Crystal & System & Theory & Remark & Reaction energy of the conversion [eV] \\
\hline
bare amorphous Al2O3 & reaction Al* + MoF6(g) → [1 Mo in Al's place, with 3 F adsorbed]* + AlF3(g) at a top Al atom (originally bonded to 3 O), 1.11 nm² cell & r²SCAN+rVV10 & not checked against measurements; one patch of a glass that a learned potential made & -3.58 \\
adsorbate-free In$_{2}$O$_{3}$(111) (bixbyite) & reaction In* + SiF4(g) → [1 Si in In's place, with 1 F adsorbed]* + InF3(g) at a top In atom (originally bonded to 5 O), surface unit cell of 1.78 nm² & HSE06-D3(BJ)//r²SCAN+rVV10 & not checked against measurements & 2.76 \\
bare (-111) surface of monoclinic HfO$_{2}$ & reaction Hf* + TaCl5(g) → [1 Ta in Hf's place, with 1 Cl adsorbed]* + HfCl4(g) at a top Hf atom (originally bonded to 6 O), surface unit cell of 1.31 nm² & RPBE//r²SCAN+rVV10 & not checked against measurements & -0.82 \\